Computed values

[HSE06] magnesium manganese phosphide MgMnP [P4/nmm, #129]: electronic DOS in a window of about ±0.2 eV centered on the Fermi energy = 0.194 states/eV per atom, DOS spin polarization near EF = -38.92 %, largest on-site spin moment = 3.721 Bohr magnetons
[HSE06] V2Pd5 [C2/c], (001) surface, 10.5 Å film: electronic DOS in a window of about ±0.2 eV centered on the Fermi energy = 0.345 states/eV per atom, DOS spin polarization near EF = 11.50 %, largest on-site spin moment = 2.188 Bohr magnetons
[PBEsol] GeS2SiY4 [I-4m2, #119], (100) surface plane, t_film = 14.1 Å: electronic DOS in a window of about ±0.2 eV centered on the Fermi energy = 0.252 states/eV per atom
[r2SCAN] Ag-In compound AgIn4 [I4/m, #87], (001) surface plane, t_film = 7.3 Å (remark: doubtful: the cell's symmetry or starting geometry may have kept it from a lower structure): electronic DOS in a window of about ±0.2 eV centered on the Fermi energy = 0.460 states/eV per atom
[r2SCAN] Fe3Co2Ni2 [R3m], (11-20) surface, 4.9 Å film: electronic DOS in a window of about ±0.2 eV centered on the Fermi energy = 0.735 states/eV per atom, DOS spin polarization near EF = -60.26 %, largest on-site spin moment = 3.220 Bohr magnetons
[HSE03] B19 MoRh [Pmma, #51], (100) surface plane, t_film = 8.8 Å: electronic DOS in a window of about ±0.2 eV centered on the Fermi energy = 0.749 states/eV per atom
[vdW-DF3-opt2] CO2Zr6, film with its surfaces parallel to the (10-10) planes, ≈15-Å-thick layer with the outermost O substituted by Se, indices in the ordered crystal's lattice basis: electronic DOS in a window of about ±0.2 eV centered on the Fermi energy = 0.868 states/eV per atom
[HISS] Mg-La-Ir-Au compound Mg3La3Ir2Au [P-62m, #189], (10-10) surface plane, t_film = 19.6 Å: electronic DOS in a window of about ±0.2 eV centered on the Fermi energy = 0.514 states/eV per atom
[r²SCAN+D3(BJ)] Ti2SbTe2 [R-3m], sheet, 1 layer: electronic DOS in a window of about ±0.2 eV centered on the Fermi energy = 0.590 states/eV per atom
[MGGAC] Mg-Y-Cu compound MgYCu2 [Fm-3m, #225], (110) surface plane, t_film = 7.0 Å (remark: doubtful): electronic DOS in a window of about ±0.2 eV centered on the Fermi energy = 0.576 states/eV per atom
[HSE06] titanium tungsten niobium oxide TiW2NbO8, film with its surfaces parallel to the (010) planes, ≈10-Å-thick layer with the outermost O substituted by S, indices in the ordered crystal's lattice basis: electronic DOS in a window of about ±0.2 eV centered on the Fermi energy = 0.314 states/eV per atom
[MS-B86bl] L21 CuNi2Sb, (110) surface plane, t_film = 8.3 Å: electronic DOS in a window of about ±0.2 eV centered on the Fermi energy = 0.694 states/eV per atom